Computed values

Cu₃Al (space group Pmmn), substrate-free layer, 0.63 nm thick, parallel to the (100) plane, 3-layer slab, cell setting with a shorter than b
functional: r2SCAN
remark: this method missed its lab check on elements' work functions
WF: 4.81 eV

Re (space group P6₃/mmc), substrate-free layer, 1.9 nm thick, parallel to the (101̄1) plane, 18 atomic layers, Re termination top and bottom, bulk-truncated d_12 = 0.35 Å
functional: r2SCAN
remark: this method missed its lab check on elements' work functions
WF: 4.99 eV